crystal, symmetry, system, method, remark, result, experiment
CuAlSnSe4, Imma, -, r²SCANh, -, theoretical max. energy gap near EF 0.778 eV; theoretical energy separation between the highest filled and lowest empty states 0.778 eV, CuAlSnSe4 (tetragonal): band gap 1.9 eV
TiTe, Pnma, -, PBEsol+DMFT, -, maximum PM-phase persistent d-shell moment 0.305 μ_B; max. d-shell μ_inst 1.713 μ_B, -
Sc2ZrNi4Si4, Immm, "Ga substituting for Si (6-fold site), 1 in 16", r2SCAN, -, mean density of states in a window of roughly ±0.4 eV centred on EF 0.503 states/eV per atom, -
RhPt2Ni2Al5(110) surface, "P4/mmm, no. 123", 6.2 Å thin film, SOGGA, doubtful: it includes the strain energy of another functional's geometry, surface energy σ 1.77 J m-2, -
Fr2HgF2Cl2, I4/mmm, "(100) surface, 9.9 Å film", r2SCAN, -, CBM depth below vacuum 2.84 eV, -
FeCo2Pt5Ni2(110) surface, "P4/mmm, no. 123", 5.7 Å thin film, r2SCAN, -, surface energy σ 2.24 J m-2, -
NbIrCo4, "F-43m, no. 216", "neutral C interstitial defect (C_i), 24-atom supercell, referenced to the pure elements", MACE-MPA-0 (machine-learned potential), -, formation enthalpy 1.44 eV, -
Cd2SnGeP2As2, "C2, no. 5", -, r2SCAN, -, S-wave velocity of the polycrystalline material 2.465 km/s; θD from the mean sound velocity 278.6 K, -
Ba2Ag6As5(101) surface, "I4/mmm, no. 139", 13.4 Å thin film, PBEsol, -, mean density of states in a window of roughly ±0.2 eV centred on EF 0.377 states/eV per atom, -
Nb8W(110) surface, "I4/mmm, no. 139", 20.8 Å thin film, r²SCAN+SOC, doubtful: it includes the strain energy of another functional's geometry, surface energy σ 2.24 J m-2, -
Na3Sr3Sb2Bi, P-62m, "(10-10) surface, 7.1 Å film", PBEsol, -, surface energy σ 0.66 J m-2, -
CoNi3Cu2Al6, "Amm2, no. 38", -, r2SCAN, -, unit-cell parameter a 2.861 angstrom; unit cell dimension b 5.841 angstrom; lattice constant c 17.25 angstrom, -